DFT results

SeTeZr, sheet, bilayer, 180° twist, Se on top of Se; PBE+D3(BJ) (remark: doubtful); work function Φ: 4.89 eV
SeTeV, sheet, 180°-twisted bilayer, Se-on-V stacking; PBE (remark: doubtful); work function Φ: 4.74 eV
cobalt chloride CoCl2, sheet, double layer, interlayer rotation 180°, Cl over a subsurface Cl site; LDA; work function Φ: 6.23 eV
VS2, sheet, two layers, turned 180°, S over V; r²SCAN; work function Φ: 5.93 eV